Compound & Symmetry & Theory & Result \\
\hline
rhombohedral KBiTe2 & R-3m, #166 & r2SCAN+rVV10 & K-projected ⟨ωph⟩ 109 cm-1; Bi-projected ⟨ωph⟩ 68 cm-1; Te-projected ⟨ωph⟩ 87 cm-1 \\
filled skutterudite CeOs4P12 & - & r²SCAN & average phonon frequency ⟨ω⟩ 289 cm-1; Debye temperature from the mean phonon frequency 554 K; widest phononic band gap 47 cm-1; phonon zero-point energy EZP 53.7 meV/atom; cV(298 K) 0.279 kJ/(kg K) \\
trigonal ordered LiBa0.5Ca0.5P & P-3m1, #164 & r²SCAN & Li-projected ⟨ωph⟩ 334 cm-1; Ba-projected ⟨ωph⟩ 80 cm-1; Ca-projected ⟨ωph⟩ 165 cm-1; P-projected ⟨ωph⟩ 201 cm-1 \\
orthorhombic In2SnO5 & Cmcm, #63 & r²SCAN & In-projected ⟨ωph⟩ 176 cm-1; Sn-projected ⟨ωph⟩ 210 cm-1; O-projected ⟨ωph⟩ 434 cm-1 \\
monoclinic ZnMnP2O7 & P21/c, #14 & r2SCAN+U & Zn-projected ⟨ωph⟩ 176 cm-1; Mn-projected ⟨ωph⟩ 189 cm-1; P-projected ⟨ωph⟩ 644 cm-1; O-projected ⟨ωph⟩ 519 cm-1 \\
Ba4SiAs4 & P-43n & r2SCAN+rVV10 & Ba-projected ⟨ωph⟩ 80 cm-1; Si-projected ⟨ωph⟩ 308 cm-1; As-projected ⟨ωph⟩ 128 cm-1 \\
triclinic C18H14CuN8 & P-1, #2 & r2SCAN+rVV10 & Cu-projected ⟨ωph⟩ 184 cm-1; C-projected ⟨ωph⟩ 833 cm-1; N-projected ⟨ωph⟩ 615 cm-1; H-projected ⟨ωph⟩ 1644 cm-1 \\
cubic Ba2BiFeO6 & Fm-3m, #225 & r2SCAN+U & average phonon frequency ⟨ω⟩ 262 cm-1; Debye temperature from the mean phonon frequency 502 K; widest phononic band gap 28 cm-1; phonon zero-point energy EZP 48.7 meV/atom; cV(298 K) 0.336 kJ/(kg K) \\
orthorhombic indium orthovanadate & Pnc2, #30 & r²SCAN & In-projected ⟨ωph⟩ 167 cm-1; V-projected ⟨ωph⟩ 371 cm-1; O-projected ⟨ωph⟩ 446 cm-1 \\
BaLa2WO7 & P21/c & r²SCAN & Ba-projected ⟨ωph⟩ 102 cm-1; La-projected ⟨ωph⟩ 137 cm-1; W-projected ⟨ωph⟩ 188 cm-1; O-projected ⟨ωph⟩ 395 cm-1 \\
tetragonal ordered CuGa0.5Al0.5Te2 & I-4, #82 & r2SCAN+rVV10 & Cu-projected ⟨ωph⟩ 128 cm-1; Ga-projected ⟨ωph⟩ 163 cm-1; Al-projected ⟨ωph⟩ 282 cm-1; Te-projected ⟨ωph⟩ 119 cm-1 \\
AgB3O5 & Pna21 & r²SCAN & Ag-projected ⟨ωph⟩ 89 cm-1; B-projected ⟨ωph⟩ 865 cm-1; O-projected ⟨ωph⟩ 597 cm-1 \\
defect chalcopyrite zinc aluminum selenide & - & r²SCAN & Zn-projected ⟨ωph⟩ 141 cm-1; Al-projected ⟨ωph⟩ 314 cm-1; Se-projected ⟨ωph⟩ 151 cm-1 \\
trigonal Ba3Nb2VO9 & P-3m1, #164 & r2SCAN+U & Ba-projected ⟨ωph⟩ 109 cm-1; Nb-projected ⟨ωph⟩ 255 cm-1; V-projected ⟨ωph⟩ 267 cm-1; O-projected ⟨ωph⟩ 396 cm-1 \\
tetragonal CaAu2F8 & P4/mcc, #124 & r²SCAN & Ca-projected ⟨ωph⟩ 219 cm-1; Au-projected ⟨ωph⟩ 145 cm-1; F-projected ⟨ωph⟩ 312 cm-1 \\
BAM (magnesium aluminum boride) & - & r²SCAN & Mg-projected ⟨ωph⟩ 179 cm-1; Al-projected ⟨ωph⟩ 326 cm-1; B-projected ⟨ωph⟩ 682 cm-1 \\